DFT results

clean monoclinic ZrO2(-111) slab, surface Zr atom (bonded to 6 O, and to Cl of the adsorbate; 1.1 Å below the adsorbate-free surface's top heavy atom; one of 2 alike) beside intact adsorbed TaCl5, coverage 0.75 per nm²
functional: PBEsol ΔSCF on r2SCAN+rVV10 geometries
remark: its lab check passed, but had no case like this; its calibration, in a metal, may not carry over; less sure for a transition metal in a compound
core-level Zr 3d5/2 binding energy (from the vacuum level of the adsorbate-free surface, calibrated to one measured line): 186.48 eV